Calculated properties

r²SCAN predicts that monoclinic TlSbO2 (space group C2/c) has a calculated lowest direct bandgap of 2.28 eV.
r²SCAN gives a (001)-oriented tetragonal Al3Re4 surface (space group I4/mmm) a surface energy σ of 2.23 J/m2.
r²SCAN predicts that tetragonal Sc2Ba2O5 (space group P4/mmm) has a bulk elastic modulus of 116 GPa.
r²SCAN gives rhombohedral barium hexafluoronickelate(IV) (space group R-3m) a G-modulus of 26 GPa and an elastic modulus of 67 GPa.
HSE06 gives Ag2HgGeTe3S (space group Cm) a calculated band gap of 0.75 eV.
rev-vdW-DF2 predicts that orthorhombic Y2Te7 (space group Cmcm) has a D_calc of 6.48 g cm⁻³, a decomposition energy ΔE_d (compound minus competing phases) of 19 meV atom⁻¹ and a N(E_F) of 0.31 per eV per atom.
HSE06 gives monoclinic AlGeO3 (space group C2/m) a calculated lowest direct bandgap of 6.22 eV, a D_calc of 4.64 g cm⁻³ and a decomposition energy ΔE_d (compound minus competing phases) of 15 meV atom⁻¹.
r²SCAN+rVV10 predicts that trigonal InPt2Te3 (space group P-3m1) has an average volume per atom of 24.8 Å³ per atom.
r²SCAN predicts that a (112)-oriented orthorhombic CoFeCaB6 surface (space group Imm2) has a surface energy σ of 2.13 J/m2.
r²SCAN+U predicts that monoclinic tungstia (space group Cc) has a D_calc of 5.70 g cm⁻³ and a decomposition energy ΔE_d (compound minus competing phases) of 25 meV atom⁻¹. As measured, WO3 (P21/c) has a density of 7.16 g/cm³ (specific gravity).
r²SCAN gives tetragonal Au4Cu9Sr (space group I4/mcm) a G-modulus of 31 GPa and an elastic modulus of 85 GPa.
r²SCAN predicts that the (01-11) surface of Li3Pd2Tl4 (space group P-3m1) has a workfunction of 3.36 eV.
r²SCAN+rVV10 gives rhombohedral AlScSe3 (space group R3m) an average volume per atom of 24.3 Å³ per atom.
r²SCAN+U+rVV10 predicts that a (100)-oriented monoclinic strontium nickelate surface (space group C2/m) (nonmagnetic calculation) has a surface energy σ of 1.12 J/m2.
r²SCAN gives rhombohedral SnMgScLi2Sb (space group R3m) (remark: without scattering by electrons) a κ_L along a at 300 K (BTE, r2SCAN) of 1.72 W/m·K, a r2SCAN lattice thermal conductivity κ_L in the b direction at 300 K from the phonon Boltzmann equation of 1.72 W/m·K, a κ_L along c at 300 K (r2SCAN-BTE) of 1.84 W/m·K, a directionally averaged lattice thermal conductivity κ_l at 300 K for a monoisotopic composition (Peierls–Boltzmann equation, r2SCAN) of 1.77 W/m·K and a κ_L along the highest-κ direction at 300 K (r2SCAN, BTE) of 1.84 W/m·K.
anisotropic Eliashberg theory in r²SCAN gives tetragonal In3PdRh2Ge4 (space group I4/mmm) an anisotropic Eliashberg T_c (r2SCAN) of 0.0 K.